Formula  System  Theory  Remark  Result
reduced-density amorphous InGaZnO4 (ρ = 5.53 g cm⁻³)  O atom (bonded to 3 In and 1 Ga at 1.81 to 2.38 Å), defect-free, quenched sample 3  HSE06 on r2SCAN geometries  such values missed their lab check; a learned potential made the glass  ¹⁷O quadrupolar coupling constant C_Q -3.85 MHz
otherwise H-terminated Si(001)-(2×1)  reaction SiHCl3(g) → SiHCl2* + Cl* (dissociative adsorption; SiHCl2 goes to the Ge atom and Cl to the Si atom) at the two atoms of one dimer (bare Si and bare Ge), 2.36 nm² cell  transition-state theory on rev-vdW-DF2//r2SCAN+rVV10  r2SCAN+rVV10 missed its lab check on barriers  log rate (base 10, s⁻¹ per free site) with the gas at 1 Torr as the initial state, at 400 °C 1.3; log rate (base 10, s⁻¹ per free site) with the gas at 1 Torr as the initial state, at 600 °C 1.3; log rate (base 10, s⁻¹ per free site) with the gas at 1 Torr as the initial state, at 800 °C 1.4; log rate (base 10, s⁻¹ per free site) with the gas at 1 Torr as the initial state, at 1000 °C 1.4; log₁₀ of the first-order rate constant for reaction from the adsorbed state, in s⁻¹, at 400 °C 9.7; log₁₀ of the first-order rate constant for reaction from the adsorbed state, in s⁻¹, at 600 °C 10.1
β-Si3N4  nearest-neighbor O_{N}–C_{Si} pair, charge -2, spin 1/2, on the N site with 3 Si at a mean 1.74 Å, about C1 symmetry, nucleus: O with 2 Si at 1.59 to 1.64 Å, part of the defect, 2.4 Å from the atom with the most spin  r2SCAN on HSE06 geometries  in a test radical the isotropic part was over 25% off the all-electron value  ¹⁷O A_iso -27.4 MHz; A_dip(¹⁷O) (A∥ = A_iso + 2A_dip) -4.53 MHz
gas-phase dissociative electron attachment e⁻ + ZrCl2(NEt2) → ZrCl(NEt2)⁻ + Cl  -  PBE0-D3(BJ)//ωB97X-D3(BJ)  not checked against measurements  thermodynamic threshold (T = 0 K) 4.66 eV
isolated Pt atom on a suspended pristine 1T-PtSe2 monolayer  -  rev-vdW-DF2 on r2SCAN+rVV10 geometries  the same calculation in r2SCAN+rVV10 missed its lab check; a lower state that displaces an atom of the sheet isn't counted  binding energy at the global-minimum site with respect to the free atom, positive if bound 3.51 eV
B substituting for Si at the coincidence interface of C54 TiSi2(001) with two sheets of graphene  substituting for Si 4.6 Å from the interface plane, one solute atom per 0.59 nm², matched at 1:4 surface cells, rotated by 0.1°, graphene strained by -2.8% and -3.4%, with a the shortest axis and c the longest  r2SCAN+rVV10  not checked against measurements; an idealized interface, with no sites tried inside the graphene; the solute relaxes over 1 Å off that site  bulk-to-segregation-site energy difference for the solute, substitutional in bulk TiSi2 as reference (negative = exothermic segregation) -0.93 eV
amorphous TiO2 with 4.1 OH/nm²  TiCl4 adsorbed on a full inhibitor layer of acetic acid (bound by AcOH + OH* → C2H3O2* + H2O; 4.1 per nm²), less one molecule per cell,, 1.46 nm² cell, gas at 10 Pa  transition-state theory on ωB97M-V//r2SCAN+rVV10  not checked against measurements; one patch of a glass that a learned potential made; with estimated vibrations  log10(θ) at adsorption-desorption equilibrium for the intact molecule, 250 °C, reactions ignored -5.4
Hf0.5Zr0.5O2 (polar orthorhombic, Pca2_1) co-doped with La on 6.25% and Ti on 3.12% of cation sites, with charge-compensating vacancies on 1.56% of the O sublattice  stress-free, one quasi-random Zr15Hf14La2TiO63 cell  DFT-HSE06  not checked against measurements  average ion-clamped dielectric constant ε_∞ 4.55
thermal ALD of ruthenium on the (0001) face of ruthenium by successive exposures to [Ru(η⁴-C(CH2)3)(CO)3], O2 and H2  doses: 10 Pa for 2 s then 100 Pa for 10 s then 100 Pa for 10 s, with 5 s purges, tmm: trimethylenemethane  a mean-field microkinetic model on r2SCAN+rVV10//rev-vdW-DF2 (worse than guessing on published processes)  this model missed its lab check; the model has no sink for the precursor's carbon, so any that stays limits growth; self-limited growth  net Ru growth per cycle at 200 °C 3.7 atoms/nm²; net Ru growth per cycle at 300 °C 3.9 atoms/nm²; net Ru growth per cycle at 400 °C 3.9 atoms/nm²
RP Sr3Ti2O7  (001) film at +1% biaxial strain, space group I4/mmm, the ideal Ruddlesden-Popper cell's axes a ≤ b  DFT (LDA)  the same calculation in PBEsol on the r2SCAN+rVV10 structure missed its lab check; its symmetry isn't settled  ion-clamped dielectric constant in the a direction 5.52; electronic dielectric constant ε_∞ along b 5.52; optical-frequency dielectric constant for E ∥ c 5.31
a 5-atom Au cluster on bare ZrN(100)  lowest form found, unreacted with the surface  r2SCAN+rVV10  this method missed its lab check; a larger cell may hold a lower, longer shape  −E_form per atom of the adsorbed cluster, relative to isolated adatoms (positive = stable) 0.07 eV; ΔE per atom relative to bulk metal 0.23 eV; energy released per atom on forming the adsorbed cluster from free gas-phase atoms (positive if exothermic) 3.59 eV; E_frag (3 + 2 atoms, fragments adsorbed) 0.10 eV
NH2/H-terminated Si(100)-(2×1) (one of each per dimer, all NH2 on the same side of the dimer row)  O atom (in CO; bonded to C; accepting an H bond from N) of reacted CO (turned into CH2NO (with NH2 from the slab, on Si)), coverage 0.85 per nm²  r2SCAN ΔSCF on r2SCAN+rVV10 geometries  not checked against measurements; other products may be lower  initial-state component of the O 1s binding energy shift with respect to O bound to C in gaseous CO -3.78 eV